crystal & space group & system & theory & remark & result \\
\hline
Ca2Au3Ga & Pmm2 & - & PET-OMAD-S (machine-learned potential) & - & volume 21.5 Å³ per atom \\
zinc blende gallium(III) antimonide & - & +1.2% [001]/[110] shear strain & N12 & - & lowest optical phonon at the zone centre (negative if imaginary) 216.8 cm⁻¹ \\
HfPbGe2O8 & P2/m & - & AM05 & - & hole mass (harmonic mean over directions) 1.562 m_e \\
La2GeMoO8 & I-4 & - & revM06 & - & calculated band gap 6.06 eV \\
Zr3Ga & P6_3/mmc & - & PBEsol & - & density of states within about 0.2 eV of the Fermi level 0.880 states/eV per atom; shear modulus (Hill average) 41.89 GPa; Young's modulus (Hill average) 111.4 GPa; elastic constant C11 158.5 GPa; elastic constant C12 99.41 GPa; elastic constant C13 68.70 GPa \\
Nb3Se2 & I4/mmm & - & r2SCAN+rVV10 & - & energy of formation -0.72 eV per atom \\
NbNi2 & Immm & - & AM05 & - & density of states within about 0.2 eV of the Fermi level 0.740 states/eV per atom; mean Fermi velocity 3.773 10⁵ m/s \\
CsCuClBr & Cmcm & - & BEEF-vdW & - & mean electron mass 0.36 electron masses \\
Ca4SbCl5 & Immm & - & BLYP & without LO-TO splitting & top optical phonon 232 cm⁻¹ \\
Pb2HgSSe2 & P3m1 & - & LDA & - & energy of formation -0.25 eV per atom \\
CdIn2SnO6 & R3 & uniaxial strain ε = +1.5% along [1-100] & PBEsol & doubtful & mean electronic relative permittivity 5.183; long-wavelength refractive index (mean over directions) 2.277 \\
Zn2TeSe & Cm & +2.4% (001) biaxial strain, out-of-plane dimension fixed & PBEsol & - & mean distance to the nearest neighbour 2.512 Å; shortest distance from Se to its first shell of neighbours 2.439 Å \\